Relaxed structures from a DFT study of N on O's site near the interface of amorphous HfO2 on amorphous InGaZn4O7

They can include metastable forms and reference structures, such as a clean host or a free molecule. Learned potentials proposed many of the starting structures, and made any amorphous part.

A periodic cell (Ga11Hf40In11NO156Zn44, charge +1), relaxed in r2SCAN:
263
Lattice="11 0 0 0 11 0 0 0 26.5684" pbc="T T T"
O 5.015 2.899 0.037
O 3.254 6.475 0.281
O 0.224 7.102 0.51
O 6.652 8.956 0.786
In 1.58 2.604 0.966
Zn 2.823 8.389 0.963
O 9.789 9.484 0.972
Zn 7.451 7.18 1.053
O 1.866 10.08 1.055
Zn 0.038 10.951 1.066
O 6.266 5.64 1.402
O 5.217 0.018 1.475
Zn 5.934 1.858 1.479
O 1.431 4.595 1.469
In 7.959 10.458 1.509
Zn 4.431 6.057 1.809
Zn 3.33 0.06 2.031
O 10.903 1.649 2.104
Zn 10.245 7.822 2.114
O 7.831 1.395 2.29
Zn 5.515 9.194 2.438
O 2.679 1.84 2.544
O 4.111 7.913 2.548
O 8.926 4.117 2.699
Zn 6.96 4.413 2.735
Ga 9.286 2.346 2.816
O 5.499 3.212 2.769
O 8.48 7.253 2.758
Zn 1.483 5.226 3.263
O 3.483 5.508 3.519
O 7.028 9.911 3.527
O 0.102 6.51 3.657
Zn 0.996 1.841 3.797
In 3.75 3.253 3.782
O 10.277 9.164 3.946
O 3.972 10.495 3.904
In 9.048 5.7 4.141
Ga 3.718 7.22 4.298
Zn 5.753 0.198 4.366
O 1.725 3.564 4.428
Zn 8.222 8.643 4.392
O 9.929 1.841 4.553
O 2.2 8.329 4.588
O 7.117 4.821 4.676
Zn 10.102 10.912 4.73
Ga 0.403 7.939 4.798
O 1.288 0.289 5.116
O 4.94 1.994 5.086
Ga 2.753 10.028 5.154
Zn 6.309 3.298 5.444
O 5.089 7.434 5.484
O 8.248 7.169 5.664
O 9.994 4.894 5.881
Zn 0.96 4.577 5.973
Zn 6.478 6.116 6.047
Zn 9.482 3.012 6.128
O 8.881 10.369 6.137
O 5.999 10.8 6.351
O 2.197 5.926 6.468
O 0.031 7.868 6.588
Ga 1.137 1.261 6.712
Zn 5.36 8.937 6.687
Zn 4.606 1.188 6.8
O 7.707 2.356 6.76
O 5.321 4.481 6.863
O 3.364 9.559 6.856
Ga 7.652 0.445 6.963
O 0.37 2.889 6.96
In 9.429 6.487 7.335
Zn 10.13 9.478 7.38
O 2.796 1.094 7.497
Zn 3.64 5.152 7.471
Zn 1.817 7.406 7.678
O 0.125 0.148 7.776
O 7.63 5.405 7.962
O 6.318 8.23 8.279
In 6.542 3.546 8.39
O 5.198 1.917 8.524
Ga 2.629 10.332 8.476
O 7.665 0.166 8.78
Zn 0.603 3.785 8.756
O 10.668 5.496 8.781
O 9.375 8.284 8.777
O 2.567 4 8.92
O 3.473 6.754 8.869
O 1.474 8.912 8.874
Zn 3.267 2.216 9.252
Zn 4.596 8.238 9.34
Ga 0.22 0.785 9.514
Zn 5.702 0.427 9.622
In 6.714 6.318 9.565
O 4.179 10.119 9.599
In 7.67 9.228 9.791
O 2.017 0.584 9.907
O 10.722 2.471 9.894
O 5.32 4.768 10.024
In 10.934 8.79 10.347
O 7.325 3.001 10.399
In 3.253 5.356 10.442
O 10.093 10.72 10.443
Zn 8.177 1.234 10.484
Ga 10.228 5.778 10.524
O 6.035 7.867 10.772
O 8.367 5.991 10.907
O 4.021 1.952 11.086
O 6.81 10.851 11.131
O 0.47 6.971 11.199
Zn 5.537 3.225 11.35
O 8.843 8.736 11.524
In 3.32 10.811 11.548
Zn 8.354 4.128 11.647
O 10.355 4.407 11.778
Zn 10.732 2.485 11.858
O 1.564 9.605 11.949
O 2.204 4.446 12.069
O 3.672 6.703 12.115
O 9.027 1.48 12.318
Zn 2.05 7.786 12.316
Zn 9.292 10.492 12.261
Zn 2.697 2.526 12.425
Ga 5.154 7.776 12.402
Zn 8.21 7.252 12.573
O 4.587 9.482 12.632
Zn 6.192 10.67 12.972
O 0.966 1.587 13.105
O 5.087 3.891 13.136
Zn 0.533 5.385 13.086
O 3.77 0.722 13.508
Zn 3.448 5.033 13.532
O 6.397 6.965 13.483
O 8.092 3.979 13.567
Zn 0.967 10.606 13.571
O 6.497 1.501 13.803
O 9.514 6.538 13.836
Ga 8.224 2.151 13.922
O 10.113 9.861 13.909
Zn 6.358 4.957 14.046
O 1.369 7.038 13.959
O 6.979 9.539 14.345
O 2.914 3.024 14.369
Zn 10.661 8.005 14.367
O 10.941 4.157 14.636
Hf 4.786 2.14 14.703
Zn 3.913 10.161 14.76
Hf 1.072 2.575 15.014
O 1.965 9.784 15.069
O 9.322 1.391 15.184
Hf 9.191 5.075 15.244
O 4.264 8.256 15.188
O 3.16 5.654 15.323
Hf 8.598 10.283 15.358
O 7.208 5.81 15.582
Hf 6.399 7.792 15.59
Hf 2.458 7.503 15.77
O 5.17 3.722 15.995
O 8.341 8.252 16.076
O 4.664 0.718 16.16
O 8.163 3.594 16.232
O 0.487 7.978 16.228
O 0.828 1.103 16.303
O 7.426 0.495 16.511
O 1.945 3.251 16.747
O 10.002 9.956 16.689
Hf 1.02 10.183 16.886
Hf 3.458 4.546 17.01
O 9.66 5.886 16.976
O 5.475 6.61 17.114
O 5.863 9.153 17.136
Hf 8.69 1.937 17.378
Hf 6.68 4.753 17.402
Hf 9.899 7.892 17.485
O 2.635 8.861 17.568
Hf 5.824 0.117 17.719
O 2.848 6.327 17.827
O 10.357 3.383 18.062
Hf 0.995 2.125 18.341
Hf 4.481 8.006 18.258
O 10.212 0.951 18.393
O 4.947 4.372 18.438
O 1.861 0.213 18.529
O 7.411 3.073 18.496
O 0.096 9.235 18.681
O 7.79 5.898 18.808
O 0.139 6.525 18.899
O 8.575 8.703 18.865
O 7.646 0.55 18.971
O 2.412 3.864 19.034
Hf 9.675 5.024 19.079
O 4.621 10.007 19.074
O 5.175 1.61 19.233
Hf 9.449 10.492 19.631
Hf 1.816 9.442 19.715
Hf 1.833 5.797 19.778
O 5.693 7.423 19.813
Hf 4.252 3.369 20.042
O 3.038 7.724 20.11
Hf 7.724 7.556 20.256
O 0.894 1.952 20.443
Hf 7.37 2.16 20.489
O 8.823 3.695 20.516
O 0.165 4.634 20.613
Hf 4.609 0.202 20.692
O 9.237 6.475 20.902
O 9.166 1.152 20.96
O 3.486 5.094 20.993
O 5.954 3.729 21.075
N 0.148 10.293 21.11
O 2.788 10.433 21.155
O 3.539 1.879 21.317
O 8.418 9.502 21.256
Hf 10.344 2.769 21.44
O 0.516 8.835 21.37
O 6.394 0.616 21.512
Hf 4.713 7.528 21.621
O 5.104 9.501 21.755
O 1.417 6.356 21.933
Hf 1.783 0.92 22.056
O 6.808 7.709 22.172
Hf 10.412 5.812 22.327
Hf 6.918 9.914 22.58
O 7.551 2.67 22.737
O 1.627 3.385 22.872
Hf 3.002 4.77 22.929
O 10.892 1.359 22.989
Hf 6.445 4.279 23.034
O 4.931 6.011 22.976
Hf 10.04 10.387 23.02
O 10.192 3.996 23.092
Hf 1.529 8.091 23.196
O 3.501 8.097 23.239
O 1.37 10.13 23.319
O 8.081 5.62 23.412
O 8.272 0.185 23.488
O 4.534 3.584 23.643
O 8.953 8.684 23.801
O 10.868 7.028 23.933
O 2.361 1.252 24.035
Hf 7.47 7.354 24.312
O 6.244 9.073 24.409
O 5.611 0.919 24.468
O 2.484 5.964 24.479
Hf 0.487 2.712 24.561
Hf 7.678 1.686 24.671
Zn 9.048 4.349 24.837
Hf 4.026 2.15 25.042
O 7.105 3.731 25.019
Hf 4.143 7.172 25.012
O 10.604 10.222 25.03
O 9.496 2.334 25.11
O 1.521 8.499 25.252
Hf 1.827 10.61 25.322
O 5.923 6.376 25.373
O 10.907 4.492 25.529
Hf 10.291 8.314 25.586
O 2.287 3.386 25.672
O 3.627 0.384 26.026
O 8.595 7.18 25.979
Hf 5.518 10.377 25.965
O 4.128 8.847 26.068
O 0.797 1.2 26.16
O 7.327 0.444 26.29
Hf 1.356 5.62 26.314
Zn 5.981 4.574 26.36

A periodic cell (Ga11Hf40In11NO156Zn44, charge +3, net moment 2 μB), relaxed in r2SCAN:
263
Lattice="11 0 0 0 11 0 0 0 26.5684" pbc="T T T"
O 3.362 6.534 0.27
O 0.395 6.925 0.604
O 6.613 8.779 0.724
In 1.734 2.395 0.901
Zn 7.501 7.067 1.083
Zn 2.923 8.331 1.14
O 9.71 9.15 1.141
O 1.962 10.026 1.093
O 6.296 5.545 1.33
Zn 0.061 10.602 1.26
Zn 6.103 1.734 1.41
O 1.455 4.373 1.532
In 7.929 10.275 1.533
O 5.379 10.882 1.552
Zn 4.526 6.013 1.904
O 10.978 1.439 1.964
Zn 3.481 0.001 2.076
Zn 10.29 7.522 2.187
O 7.907 1.228 2.309
O 5.409 3.183 2.438
Zn 5.539 8.997 2.532
O 2.722 1.718 2.574
O 4.107 7.79 2.632
Ga 9.383 2.195 2.746
O 8.948 3.956 2.662
Zn 6.971 4.26 2.669
O 8.492 7.05 2.785
Zn 1.508 5.061 3.286
O 3.526 5.358 3.516
O 7.074 9.729 3.529
In 3.837 3.153 3.735
O 0.144 6.37 3.693
Zn 1.06 1.734 3.757
O 4.045 10.416 3.941
O 10.297 9.054 3.971
In 9.07 5.519 4.158
Zn 5.848 0.089 4.337
Zn 8.301 8.51 4.403
O 10.058 1.751 4.487
O 1.814 3.432 4.459
O 2.205 8.24 4.54
O 7.106 4.73 4.591
Ga 3.56 6.89 4.632
Ga 0.425 7.842 4.805
Zn 10.176 10.815 4.754
O 5.099 1.935 4.977
O 1.333 0.177 5.095
Ga 2.793 9.909 5.135
Zn 6.442 3.213 5.487
O 5.101 7.31 5.536
O 8.306 7.039 5.664
Zn 1.087 4.544 5.942
O 10.094 4.811 5.886
Zn 6.528 6.029 6.029
Zn 9.61 2.911 6.115
O 8.929 10.278 6.134
O 2.446 5.977 6.182
O 6.038 10.731 6.335
O 0.13 7.782 6.611
Ga 1.216 1.209 6.659
Zn 4.694 1.183 6.723
O 7.812 2.284 6.727
Zn 5.399 8.863 6.656
O 5.376 4.4 6.83
Ga 7.708 0.372 6.943
O 0.492 2.855 6.936
O 3.315 9.361 6.862
In 9.485 6.432 7.338
O 2.889 1.002 7.408
Zn 10.22 9.428 7.389
Zn 3.723 5.146 7.456
Zn 1.996 7.542 7.548
O 0.135 0.161 7.727
O 7.661 5.366 7.949
O 6.355 8.205 8.266
In 6.583 3.527 8.398
O 5.235 1.9 8.473
Ga 2.659 10.326 8.456
Zn 0.632 3.758 8.737
O 7.684 0.149 8.763
O 2.606 4.021 8.828
O 10.705 5.46 8.773
O 3.479 6.762 8.782
O 9.407 8.258 8.768
O 1.472 8.948 8.865
Zn 3.311 2.228 9.181
Zn 4.623 8.239 9.312
Ga 0.229 0.794 9.469
In 6.731 6.326 9.528
Zn 5.729 0.414 9.587
O 4.197 10.119 9.575
O 2.04 0.635 9.836
In 7.699 9.223 9.772
O 10.715 2.476 9.861
O 5.316 4.791 9.988
In 10.943 8.809 10.337
O 7.324 3.01 10.399
In 3.248 5.381 10.395
O 10.103 10.748 10.424
Zn 8.193 1.242 10.453
Ga 10.241 5.793 10.496
O 6.044 7.878 10.75
O 8.377 6.018 10.874
O 4.013 2.004 11.04
O 6.829 10.861 11.113
O 0.474 6.984 11.191
Zn 5.525 3.257 11.338
O 8.864 8.764 11.512
In 3.315 10.865 11.501
Zn 8.354 4.161 11.625
Zn 10.72 2.515 11.819
O 10.349 4.434 11.764
O 1.552 9.657 11.911
O 2.201 4.484 12.022
O 3.664 6.749 12.063
Zn 9.279 10.525 12.244
O 9.017 1.514 12.298
Zn 2.053 7.838 12.275
Zn 2.684 2.563 12.396
Ga 5.141 7.828 12.369
Zn 8.195 7.279 12.528
O 4.57 9.537 12.601
Zn 6.178 10.716 12.939
Zn 0.515 5.452 13.048
O 0.937 1.652 13.09
O 5.072 3.942 13.126
O 3.732 0.798 13.454
Zn 3.425 5.083 13.497
O 6.39 7.037 13.46
Zn 0.932 10.679 13.504
O 8.074 4.034 13.551
O 6.448 1.548 13.761
O 9.492 6.607 13.817
Ga 8.171 2.198 13.855
O 1.348 7.112 13.921
O 10.07 9.943 13.931
Zn 6.349 5.036 13.99
Zn 10.634 8.081 14.32
O 2.888 3.094 14.352
O 6.917 9.606 14.369
O 10.916 4.237 14.624
Hf 4.747 2.203 14.671
Zn 3.889 10.213 14.688
Hf 1.041 2.659 14.985
O 1.936 9.898 15.01
O 4.249 8.306 15.127
O 9.178 1.451 15.192
Hf 9.166 5.164 15.225
O 3.118 5.706 15.294
Hf 8.533 10.34 15.378
O 7.17 5.875 15.552
Hf 6.378 7.856 15.564
Hf 2.44 7.571 15.706
O 5.109 3.752 16.015
O 4.597 0.749 16.11
O 8.299 8.324 16.099
O 8.131 3.701 16.244
O 0.469 8.095 16.175
O 0.634 1.221 16.275
O 7.338 0.524 16.569
O 1.896 3.293 16.745
O 9.938 10.042 16.741
Hf 0.947 10.295 16.779
Hf 3.399 4.607 16.986
O 9.634 5.981 16.956
O 5.429 6.636 17.07
O 5.781 9.186 17.198
Hf 8.627 2.029 17.305
Hf 6.619 4.811 17.37
Hf 9.933 7.965 17.492
O 2.675 8.93 17.456
Hf 5.674 0.151 17.7
O 2.813 6.403 17.8
O 10.265 3.459 18.081
Hf 4.443 7.952 18.234
Hf 0.915 2.218 18.342
O 1.866 0.364 18.373
O 10.074 1.035 18.441
O 4.877 4.478 18.448
O 7.322 3.083 18.48
O 0.266 9.301 18.641
O 7.696 5.934 18.761
O 0.065 6.583 18.891
O 8.62 8.736 18.874
O 7.407 0.544 19.018
O 2.332 3.939 19.028
Hf 9.572 5.115 19.062
O 4.336 10.068 19.098
O 5.017 1.682 19.236
Hf 2.064 9.56 19.415
Hf 9.113 10.64 19.6
Hf 1.709 5.86 19.827
O 5.618 7.493 19.848
Hf 4.161 3.48 20.023
O 2.996 7.76 20.093
Hf 7.628 7.684 20.277
O 0.84 1.981 20.474
Hf 7.216 2.275 20.468
O 8.683 3.823 20.578
O 0.067 4.655 20.597
Hf 4.434 0.316 20.712
O 9.16 6.589 20.842
O 8.966 1.255 20.925
O 5.875 3.868 21.108
O 3.286 5.063 21.096
O 7.953 9.606 21.087
O 2.489 10.601 21.087
N 10.679 9.967 21.188
O 0.346 8.913 21.263
O 3.474 2.028 21.371
Hf 10.229 2.772 21.362
O 6.191 0.785 21.529
Hf 4.613 7.641 21.645
O 1.181 6.519 21.845
O 4.901 9.616 21.79
Hf 1.823 1.082 22.27
Hf 10.244 5.831 22.304
O 6.722 7.792 22.271
Hf 6.723 10.118 22.605
O 7.449 2.725 22.821
O 10.887 1.448 22.942
Hf 6.587 4.436 23.014
Hf 3.19 4.656 23.048
O 4.805 6.08 22.979
O 10.277 3.974 23.069
Hf 1.306 8.149 23.157
O 3.294 8.123 23.208
O 1.932 3.067 23.333
O 8.198 5.829 23.327
O 8.099 0.261 23.538
O 0.928 10.199 23.469
O 4.78 3.635 23.779
O 2.998 0.62 23.872
O 10.719 7.038 23.904
Hf 9.959 10.927 24.137
O 5.625 0.73 24.406
Hf 7.507 7.518 24.356
O 9.055 8.978 24.391
O 6.181 9.074 24.429
O 2.534 5.863 24.494
Hf 0.222 2.831 24.575
Hf 7.409 1.813 24.793
Hf 4.108 7.214 24.943
Hf 4 2.086 25.006
O 7.517 3.949 25.046
O 9.521 1.756 25.079
O 1.462 8.382 25.194
Zn 9.093 5.045 25.254
O 5.955 6.433 25.251
Hf 2.084 10.444 25.422
O 10.922 4.489 25.645
O 1.196 1.402 25.698
Hf 10.435 8.188 25.809
O 10.899 10.252 25.822
O 3.877 9.043 25.866
O 2.769 3.546 25.961
O 8.704 6.86 25.983
Hf 5.539 10.356 26.011
O 5.698 2.585 26.177
O 7.385 0.309 26.283
O 3.701 0.577 26.327
Zn 6.104 4.531 26.283
Hf 1.622 5.432 26.43

A periodic cell (Ga11Hf40In11NO156Zn44, charge +5), relaxed in r2SCAN:
263
Lattice="11 0 0 0 11 0 0 0 26.5684" pbc="T T T"
O 3.332 6.534 0.332
O 0.388 7.019 0.491
O 6.608 8.863 0.846
In 1.802 2.385 0.94
O 9.762 9.395 1.01
Zn 0.079 10.876 1.044
Zn 7.439 7.124 1.142
O 6.245 5.611 1.206
O 1.909 10.019 1.195
Zn 6.101 1.806 1.38
Zn 2.905 8.326 1.421
O 1.688 4.374 1.55
In 7.942 10.356 1.653
O 5.318 10.969 1.661
Zn 4.507 5.959 1.917
O 10.966 1.583 2.03
Zn 3.435 10.988 2.23
O 5.371 3.283 2.323
Zn 10.291 7.86 2.276
O 7.877 1.321 2.377
O 2.738 1.73 2.635
O 8.965 4.069 2.593
Zn 6.977 4.329 2.559
O 8.543 7.166 2.712
Zn 5.557 9.017 2.694
Ga 9.364 2.303 2.771
O 4.173 7.752 2.759
Zn 1.525 5.112 3.308
O 3.548 5.376 3.553
O 0.179 6.467 3.607
O 7.097 9.808 3.6
In 3.856 3.211 3.724
Zn 1.035 1.823 3.786
O 10.324 9.112 3.965
O 4.081 10.404 4.019
In 9.071 5.638 4.094
Zn 5.866 0.204 4.334
O 10.031 1.823 4.512
O 1.819 3.491 4.463
O 7.103 4.812 4.497
O 2.22 8.303 4.529
Ga 3.601 6.948 4.627
Zn 8.318 8.734 4.664
Ga 0.456 7.872 4.805
Zn 10.232 10.892 4.761
O 5.131 2.006 4.942
O 1.33 0.23 5.111
Ga 2.782 9.954 5.19
Zn 6.491 3.291 5.433
O 5.123 7.363 5.565
O 8.319 7.098 5.65
O 10.102 4.894 5.825
Zn 1.095 4.605 5.945
Zn 6.546 6.072 6.002
Zn 9.615 3.001 6.108
O 8.925 10.28 6.091
O 2.448 6.042 6.157
O 6.049 10.795 6.33
O 0.133 7.83 6.599
Ga 1.216 1.278 6.674
Zn 4.707 1.262 6.701
O 7.821 2.338 6.699
Zn 5.415 8.928 6.66
O 5.4 4.433 6.779
Ga 7.726 0.424 6.925
O 0.491 2.927 6.93
O 3.323 9.389 6.893
In 9.497 6.47 7.324
O 2.898 1.037 7.39
Zn 3.751 5.196 7.387
Zn 10.263 9.478 7.404
Zn 2.014 7.598 7.534
O 0.078 0.254 7.708
O 7.667 5.417 7.911
O 6.378 8.261 8.264
In 6.61 3.568 8.354
O 5.248 1.95 8.452
Ga 2.671 10.369 8.467
O 7.713 0.199 8.739
Zn 0.639 3.798 8.736
O 3.497 6.814 8.724
O 2.618 4.056 8.763
O 10.695 5.488 8.765
O 9.41 8.303 8.755
O 1.437 9.017 8.829
Zn 3.312 2.265 9.163
Zn 4.641 8.275 9.289
Ga 0.226 0.836 9.466
In 6.744 6.373 9.501
Zn 5.732 0.467 9.57
O 4.202 10.146 9.598
O 2.036 0.665 9.82
In 7.721 9.277 9.766
O 10.753 2.523 9.888
O 5.327 4.835 9.937
In 3.243 5.416 10.299
In 10.933 8.847 10.318
Zn 8.233 1.266 10.428
O 7.363 3.041 10.357
O 10.1 10.781 10.415
Ga 10.251 5.83 10.493
O 6.068 7.934 10.747
O 8.381 6.052 10.858
O 4.026 2.008 11.001
O 0.502 7.026 11.135
O 6.834 10.887 11.078
Zn 5.548 3.253 11.229
O 8.879 8.809 11.533
In 3.32 10.896 11.498
Zn 8.37 4.193 11.603
Zn 10.773 2.569 11.84
O 10.373 4.488 11.782
O 3.629 6.848 11.93
O 2.236 4.471 11.961
O 1.547 9.731 11.956
O 9.075 1.527 12.26
Zn 1.994 7.879 12.26
Ga 5.119 7.885 12.325
Zn 9.345 10.546 12.277
Zn 2.727 2.593 12.436
Zn 8.147 7.307 12.493
O 4.559 9.585 12.717
Zn 6.258 10.677 12.904
O 5.098 3.9 13.018
Zn 0.582 5.442 13.045
O 0.966 1.756 13.182
Zn 3.571 5.171 13.231
O 3.649 0.909 13.417
O 6.314 7.043 13.442
O 8.113 4.039 13.534
Zn 0.961 10.754 13.566
O 6.506 1.507 13.708
Ga 8.214 2.2 13.788
O 9.42 6.659 13.809
O 1.239 7.155 13.894
Zn 6.354 4.977 13.98
O 10.081 10.007 14.032
Zn 10.553 8.117 14.333
O 6.996 9.592 14.347
Hf 4.806 2.182 14.58
O 2.958 3.199 14.576
O 10.981 4.302 14.68
Zn 3.852 10.256 14.744
O 3.253 5.85 14.929
O 9.239 1.472 15.131
Hf 1.083 2.709 15.083
O 1.902 9.951 15.091
Hf 9.2 5.229 15.211
O 4.224 8.376 15.396
Hf 8.53 10.33 15.436
O 7.209 5.879 15.487
Hf 6.429 7.836 15.507
Hf 2.35 7.597 15.651
O 5.293 3.812 15.816
O 4.619 0.757 16.015
O 8.342 8.31 16.121
O 8.159 3.755 16.18
O 0.323 8.16 16.227
O 0.631 1.258 16.367
O 7.384 0.62 16.538
Hf 3.459 4.649 16.537
O 1.923 3.384 16.885
Hf 0.897 10.284 16.902
O 9.512 5.971 17.043
O 5.547 6.598 17.028
Hf 8.757 2.108 17.115
O 5.919 9.242 17.071
O 9.746 10.115 17.065
Hf 6.595 4.774 17.282
O 2.858 6.439 17.268
O 2.469 8.953 17.502
Hf 5.709 0.136 17.621
Hf 9.843 7.904 17.595
Hf 4.417 8.034 17.932
O 10.279 3.482 18.005
O 4.73 4.375 18.235
O 7.299 2.904 18.329
Hf 0.919 2.212 18.4
O 1.726 0.296 18.502
O 10.026 1.155 18.489
O 0.098 9.247 18.817
O 7.61 5.739 18.905
O 4.318 10.036 18.927
O 7.31 0.203 19.037
O 0.052 6.404 18.972
Hf 9.526 4.976 19.129
O 5.05 1.61 19.187
O 8.564 8.551 19.165
Hf 9.172 10.572 19.329
O 2.135 3.835 19.378
O 3.198 7.521 19.592
O 5.716 7.76 19.567
Hf 1.928 9.241 19.563
Hf 4.11 3.45 19.898
Hf 7.116 2.04 20.221
Hf 1.466 5.67 20.171
Hf 7.505 7.269 20.352
O 0.69 1.852 20.532
Hf 4.394 0.125 20.573
O 8.543 3.57 20.573
O 10.86 4.444 20.715
O 8.846 1.032 20.873
O 5.85 3.558 20.976
O 9.189 6.35 20.988
O 3.487 5.167 21.124
O 1.448 7.802 21.112
O 2.472 10.511 21.092
O 3.506 1.929 21.245
Hf 4.48 7.367 21.167
Hf 10.052 2.555 21.448
O 9.73 9.829 21.383
O 6.111 0.604 21.502
N 10.933 9.627 21.508
O 6.107 6.249 21.659
O 4.787 9.339 21.73
Hf 1.865 1.165 22.081
O 1.149 5.684 22.32
O 7.386 8.447 22.36
Hf 10 5.547 22.593
Hf 6.347 4.463 22.728
O 0.251 9.499 22.761
Hf 6.323 10.17 22.915
O 10.95 1.146 22.996
O 3.611 6.984 22.993
O 1.808 3.06 23.14
Hf 2.873 4.771 23.072
Hf 1.484 7.627 23.086
O 7.312 2.87 23.227
O 10.133 3.639 23.212
O 8.101 5.667 23.425
O 7.95 0.222 23.542
O 4.586 3.811 23.597
O 2.655 0.621 23.938
O 10.692 7.043 23.985
Hf 9.765 10.782 24.067
Hf 7.387 7.435 24.199
O 5.508 0.511 24.387
O 2.481 8.722 24.429
O 5.78 8.799 24.564
Hf 0.354 2.613 24.659
O 2.339 5.956 24.66
O 8.736 8.983 24.664
Hf 4.014 2.063 24.822
O 5.755 6.147 24.811
Hf 7.48 1.882 24.963
O 9.571 1.504 25.12
Hf 4.049 7.397 25.071
O 0.187 9.791 25.306
O 2.466 3.254 25.647
Hf 2.237 10.389 25.603
O 10.977 4.309 25.722
Hf 10.149 8.115 25.821
Zn 9.171 4.911 25.934
O 5.579 2.645 25.963
O 7.878 3.617 25.962
O 8.544 6.771 25.99
O 0.962 1.098 26.083
Zn 6.152 4.572 26.129
Hf 5.502 10.342 26.22
O 3.728 0.666 26.304
O 7.272 0.378 26.419
O 3.897 9.048 26.361
Hf 1.539 5.474 26.493
